First-principles data

According to LDA, Sn3SiSe5O3 (C2, no. 5) (remark: doubtful: it includes the strain energy of another functional's geometry) has an energy of mixing from Sn3SiO8 and Sn3SiSe8 in the C222 structure of 311.8 meV/atom.